Si(100)-(2×1) with H-Si-Si-H surface dimers, reaction Si-H* + Hf(NEt2)4 → Si-Hf(NEt2)3* + HNEt2 (ligand exchange on a hydrogen-ended surface), surface supercell of 1.18 nm²; r2SCAN+rVV10 (remark: crowded by its periodic images); zero-point correction to Ea from the adsorbed state: -0.04 eV; zero-point energy correction to the transition-state energy relative to the separated reactants: -0.04 eV